Simulation summary

TASK gives Cu substituting for Hf in cotunnite HfO2 (Pnma) (12.5% Cu) a total spin magnetic moment of the cell of 1.002 Bohr magnetons and a maximum local spin moment of 0.395 Bohr magnetons.

HSE06 gives a (100) slab of tetragonal AgBaSeF (No. 129) (8.6 Å film) a calculated direct gap E_g,dir of 2.045 eV.

r²SCAN predicts that a (010) slab of monoclinic Ga2Ru2La2C (No. 12) (10.6 Å film) has a specific surface energy of 1.67 J m⁻².

r²SCAN predicts that a (10-10) slab of hexagonal Al3CuNb2 (No. 194) (4.4 Å film) has a specific surface energy of 2.20 J m⁻².

LDA predicts that the (100) surface of CaZn3Al (I4mm) (8.3 Å film) (remark: doubtful: it includes the strain energy of another functional's geometry) has a specific surface energy of 1.10 J m⁻².

rev-vdW-DF2 predicts that a two-dimensional crystal of trigonal ordered GaTe0.5Se0.5 (No. 156) (2 layers) (remark: doubtful) has an electron affinity (EA) of 4.18 eV.

HSE06 predicts that tetragonal CdFrP (No. 129) has a calculated band gap of 0.80 eV.

r²SCAN gives a (100) slab of orthorhombic AlGaNAs (No. 31) (13.9 Å film) an electron affinity (EA) of 4.07 eV.

LDA gives a two-dimensional crystal of rhombohedral Zr2PS2 (No. 166) (2 layers) a work function φ of 5.69 eV.

LDA gives CaMgSb (I4/mmm) a N(E) within ~0.4 eV of E_F of 0.232 states/eV per atom.

r2SCAN+D3(BJ)-ATM gives carbon at the nitrogen position (next to 1 Mg and 3 Sc) in tetragonal SnSc6MgN8 (No. 111) (1 in 16) a total spin magnetic moment of the cell of 1 Bohr magnetons and a maximum local spin moment of 0.555 Bohr magnetons.

PBEsol gives Nb substituting for Sn in SrSnTeO6 (P312) (1 in 6) an energy of substitution of -2.59 eV.

HSE06 gives the (110) surface of PdNi2Al3 (P4/mmm) (8.2 Å film) (remark: doubtful) a work function φ of 4.80 eV.

PBEsol+DMFT gives a neutral Pt-on-Sc antisite in Sc2VPt9 (P4/mmm) (24-atom cell) a maximum dynamically screened moment of a d shell in the paramagnetic state of 0.861 Bohr magnetons and a max. d-shell μ_inst of 2.046 Bohr magnetons.

r²SCAN gives the (001) surface of SrZnCl4 (I41/a) (10.7 Å film) an ionization energy of 7.91 eV.

GAM gives a two-dimensional crystal of ordered Sb2S0.5Te2.5 an ionization energy of 4.86 eV.

PBEsol predicts that a (10-10) slab of trigonal Pd2IrTe6 (No. 162) (18.5 Å film) has a N(E) within ~0.2 eV of E_F of 0.533 states/eV per atom.

MS0 predicts that CaNi5Al7 (Imm2) has a N(E) within ~0.4 eV of E_F of 0.435 states/eV per atom.

r²SCAN gives tetragonal ScY4As5 (No. 87) a N(E) within ~0.2 eV of E_F of 0.086 states/eV per atom.

r2SCANh gives AlAsO4 (P21) a calculated widest band gap in the vicinity of the Fermi level of 6.007 eV and a calculated ε(lowest unoccupied) − ε(highest occupied) of 6.007 eV.

PBEsol predicts that hexagonal Cu5Sc (No. 191) has a formation enthalpy of -0.13 eV/atom.

HISS gives scandium at the hafnium position (8-fold site) in hexagonal Hf5Ge3 (No. 193) (1 in 20) a N(E) within ~0.4 eV of E_F of 0.353 states/eV per atom.

PBEsol predicts that the (11-20) surface of MgHg2ZnS4 (R3m) (8.0 Å film) has an electron affinity (EA) of 4.41 eV.

r²SCAN gives a (110) slab of cubic MoW2Nb (No. 225) (4.5 Å film) a N(E) within ~0.2 eV of E_F of 0.943 states/eV per atom.

r2SCAN+rVV10 gives a (001) slab of monoclinic BiRuPb2O6 (No. 14) (8.3 Å film) (remark: not the ground state) an ionization energy of 4.53 eV.

rev-vdW-DF2 gives a (100) slab of orthorhombic RhTiSi (No. 62) (12.4 Å film) a N(E) within ~0.2 eV of E_F of 0.745 states/eV per atom.

HSE06 predicts that a (010) slab of monoclinic RuBa2O2Se2 (No. 12) (10.0 Å film) has a maximum local spin moment of 1.369 Bohr magnetons.

PBEsol predicts that trigonal MoSrF6 (No. 149) has a maximum local spin moment of 1.235 Bohr magnetons.

HSE06 predicts that calcium at the sodium position in alpha-sodium monouranate (1 in 8) has a calculated widest band gap in the vicinity of the Fermi level of 2.352 eV, a calculated ε(lowest unoccupied) − ε(highest occupied) of 0.050 eV, a total spin magnetic moment of the cell of 1 Bohr magnetons and a maximum local spin moment of 0.391 Bohr magnetons.

HSE06 gives a substitutional silver dopant in bcc vanadium (1 in 54) (remark: doubtful) an energy of substitution of -0.01 eV.

HSE06 predicts that a neutral titanium vacancy in tetragonal W2TaTi (No. 99) (32-atom cell) has a N(E) within ~0.4 eV of E_F of 0.814 states/eV per atom.

r²SCAN gives the (100) surface of WCr5 (C2/m) (8.6 Å film) a N(E) within ~0.2 eV of E_F of 0.844 states/eV per atom.